{"compound": "SbVTe4", "system": "isolated sheet", "method": "LDA", "work function [eV]": 5.22}
{"compound": "CdSiS3", "system": "isolated sheet", "method": "rev-vdW-DF2", "remark": "doubtful", "work function [eV]": 5.17}
{"compound": "PdNb2Te6", "system": "isolated sheet", "method": "r2SCAN+rVV10", "work function [eV]": 4.89}
{"compound": "SnAs2Se2Te2", "system": "isolated sheet, at the lattice parameters of SnSb2Se2Te2", "method": "r²SCAN", "remark": "doubtful", "work function [eV]": 4.98}
{"compound": "NiO", "system": "isolated sheet, uniaxial strain εyy = +2.4%, y in-plane and ⊥ shortest lattice vector", "method": "RPBE", "work function [eV]": 4.45}
{"compound": "TaWTe4", "system": "sheet, +2% biaxial strain in its plane", "method": "GGA-PBEsol", "work function [eV]": 4.95}
{"compound": "WSe2", "system": "isolated sheet, at the lattice parameters of TiSe2", "method": "r2SCAN+rVV10", "work function [eV]": 4.61}
{"compound": "GeSb2Se4", "system": "isolated sheet", "method": "GGA-PBE", "remark": "doubtful", "work function [eV]": 5.66}